According to harmonic transition-state theory on r2SCAN+rVV10//rev-vdW-DF2, N2O* → N2* + O* on EtCp-precovered Ru(0001) (1.9 EtCp/nm²) (surface cell area 1.59 nm²) (remark: the same calculation in rev-vdW-DF2 missed its lab check on clean surfaces' barriers; the barrier may be too high, as the path starts above the reactants' lowest state; the saddle has no imaginary mode on a rigid slab; the saddle is mainly another motion than the bond's breaking) has a log10 kf(200 °C) in s⁻¹ of 6.3, a log10 kf(300 °C) in s⁻¹ of 7.5, a log10 kf(400 °C) in s⁻¹ of 8.4, a log10 kb (s⁻¹ per site, unit coverages) at 300 °C of -15.7 and a log10 γ (reaction probability per gas-phase collision with the surface, no blocking by the layer, 300 °C) of 0.0.
According to harmonic transition-state theory on optB88-vdW//rev-vdW-DF2, Al(CH3)2_ads + MoO2I2_ads → Al(CH3)2I_ads + MoO2I_ads over Mo(321) (remark: the same calculation in rev-vdW-DF2 missed its lab check on barriers; the barrier may be too low, as DFT didn't follow the whole path; only an estimate, as no saddle converged) has a common logarithm of the rate constant of the forward reaction in s⁻¹ per site, at 200 °C and unit coverages of 7.2, a common logarithm of the rate constant of the forward reaction in s⁻¹ per site, at 300 °C and unit coverages of 8.1 and a common logarithm of the rate constant of the forward reaction in s⁻¹ per site, at 400 °C and unit coverages of 8.7.
According to harmonic transition-state theory on r2SCAN+rVV10//rev-vdW-DF2, the surface reaction MoOI3(a) → MoI3(a) + O(a) on the Si termination of hexagonal MoSi2(10-11) (remark: the same calculation in rev-vdW-DF2 missed its lab check on barriers; the surface itself rearranges; the saddle has no imaginary mode on a rigid slab) has a log10 kf(200 °C) in s⁻¹ of 7.4, a log10 kf(300 °C) in s⁻¹ of 8.3, a log10 kf(400 °C) in s⁻¹ of 9.0 and a log10 kb (s⁻¹ per site, unit coverages) at 300 °C of 5.2.
According to harmonic transition-state theory on optB88-vdW//rev-vdW-DF2, the dissociation of adsorbed NH3 into adsorbed NH2 and H on NH-precovered Rh(111) (6.0 NH per nm²) (surface cell area 1.01 nm²) (remark: the same calculation in rev-vdW-DF2 missed its lab check on clean surfaces' barriers) has a log10 kf(200 °C) in s⁻¹ of 1.5, a log10 kf(300 °C) in s⁻¹ of 3.5, a log10 kf(400 °C) in s⁻¹ of 4.9, a log10 kb (s⁻¹ per site, unit coverages) at 300 °C of 6.1 and a log10 γ (reaction probability per gas-phase collision with the surface, no blocking by the layer, 300 °C) of -6.7.
At the harmonic transition-state theory on optB88-vdW//rev-vdW-DF2 level, CH2CH* dissociation into CH2* and CH* on Ir(211) (remark: the same calculation in rev-vdW-DF2 missed its lab check on barriers) shows a log10 kf(200 °C) in s⁻¹ of -0.6, a log10 kf(300 °C) in s⁻¹ of 1.7, a log10 kf(400 °C) in s⁻¹ of 3.3 and a log10 kb (s⁻¹ per site, unit coverages) at 300 °C of -0.5.